Computed values

trigonal Na6LiSc14As7S14 in P-3, No. 147 | G0W0 from r2SCAN, with spin-orbit coupling where it matters, averaged at 300 K, over all directions | average electron effective mass m_e* from G0W0 0.42 mₑ
KNaNb2Se4 in P-3m1, start: r²SCAN, carriers: electrons | G0W0 from r2SCAN, with spin-orbit coupling where it matters, averaged at 300 K, over all directions | average electron effective mass m_e* from G0W0 0.73 mₑ
cubic HfNiGe in F-43m, No. 216 | G0W0 from r2SCAN, with spin-orbit coupling where it matters, averaged at 300 K, over all directions | average electron effective mass m_e* from G0W0 0.93 mₑ
cubic BaTa2O6 in Fm-3m, No. 225 | G0W0 from r2SCAN, with spin-orbit coupling where it matters, averaged at 300 K, over all directions | average electron effective mass m_e* from G0W0 0.44 mₑ
rhombohedral ZnIn2Ga2As4Te in R3m, No. 160 | G0W0 from r2SCAN, with spin-orbit coupling where it matters, averaged at 300 K, over all directions | average electron effective mass m_e* from G0W0 0.05 mₑ
tetragonal TiSn5O12 in P-421m, No. 113 | G0W0 from r2SCAN, with spin-orbit coupling where it matters, averaged at 300 K, over all directions | average electron effective mass m_e* from G0W0 0.35 mₑ
triclinic SrGe2O5 in P-1, No. 2, start: r²SCAN, carriers: electrons | G0W0 from r2SCAN, with spin-orbit coupling where it matters, averaged at 300 K, over all directions | average electron effective mass m_e* from G0W0 0.34 mₑ
trigonal ZrSeS in P3m1, No. 156 | G0W0 from r2SCAN, with spin-orbit coupling where it matters, averaged at 300 K, over all directions | average electron effective mass m_e* from G0W0 0.71 mₑ
trigonal Ni2Zr3S6 in P31m, No. 157, start: r²SCAN, carriers: electrons | G0W0 from r2SCAN, with spin-orbit coupling where it matters, averaged at 300 K, over all directions | average electron effective mass m_e* from G0W0 0.94 mₑ
orthorhombic YWB4 in Pbam, No. 55, start: r²SCAN, carriers: electrons | G0W0 from r2SCAN, with spin-orbit coupling where it matters, averaged at 300 K, over all directions | average electron effective mass m_e* from G0W0 0.52 mₑ
cubic K2TaSbO6 in Fm-3m, No. 225 | G0W0 from r2SCAN, with spin-orbit coupling where it matters, averaged at 300 K, over all directions | average electron effective mass m_e* from G0W0 0.37 mₑ
monoclinic ZnInGaGeAs4 in Pc, No. 7 | G0W0 from r2SCAN, with spin-orbit coupling where it matters, averaged at 300 K, over all directions | average electron effective mass m_e* from G0W0 0.05 mₑ
trigonal TlSc2PS2 in P-3m1, No. 164, start: r²SCAN, carriers: electrons | G0W0 from r2SCAN, with spin-orbit coupling where it matters, averaged at 300 K, over all directions | average electron effective mass m_e* from G0W0 0.38 mₑ
cubic ZnGeF6 in Fm-3m, No. 225, start: r²SCAN, carriers: electrons | G0W0 from r2SCAN, with spin-orbit coupling where it matters, averaged at 300 K, over all directions | average electron effective mass m_e* from G0W0 0.48 mₑ